Computed values

We ran r²SCAN on Co4Sb3Ti3 (Imm2) and found that its formation enthalpy is -0.46 eV atom⁻¹.
When MnPV (Pnma) is calculated with r2SCAN+rVV10, the formation enthalpy is -0.78 eV atom⁻¹.
When MoO7Y3 (C222_1) is calculated with r2SCAN+U, the formation enthalpy is -3.39 eV atom⁻¹.
When GeSiH2Cl2 (Pmmn) is calculated with r²SCAN, the formation enthalpy is -0.51 eV atom⁻¹.
When Fe3Pt (P4/mbm) is calculated with r²SCAN, the formation enthalpy is -0.17 eV atom⁻¹.
We ran r²SCAN on Al (Pm) and found that its formation enthalpy is 0.07 eV atom⁻¹.
We ran r2SCANh on ordered Mg0.25Hg0.75Te (P-43m) and found that its formation enthalpy is -0.45 eV atom⁻¹.
When Mg4Ru12W13 (I-43m) (without spin polarization) is calculated with r²SCAN, the formation enthalpy is 0.14 eV atom⁻¹.
We ran r²SCAN on IrRu (R-3m) and found that its formation enthalpy is -0.02 eV atom⁻¹.
When Ca23InPaW7O48 (P1) is calculated with r2SCANh, the formation enthalpy is -3.04 eV atom⁻¹.
When AsO5Sb (C2/c) is calculated with r2SCAN+rVV10, the formation enthalpy is -1.43 eV atom⁻¹.
We ran GGA-PBEsol on MgAl2O4 spinel (Fd-3m) and found that its formation enthalpy is -3.04 eV atom⁻¹. Measurements on it find a formation enthalpy of -549.5 kcal/mol (spinel, 298.15 K, activity-corrected Al-Mg melt equilibrium).